Calculations on Li₃SbNi₂O₆ in C2/c with DFT (PBEsol) yield a net moment of 0.33 μB per atom.
With DFT (PBE), we obtain for lanthanum iron silicide (La₄Fe₇Si₆) in Im-3m a net moment of 0.24 μB per atom.
With DFT (PBEsol), we obtain for SnNiPF in P4/mmm a net moment of 0.19 μB per atom.
With PBEsol+U, we obtain for VO (vanadium(II) oxide) in I-4m2 (at the lattice parameters of FeO) a net moment of 0.00 μB per atom.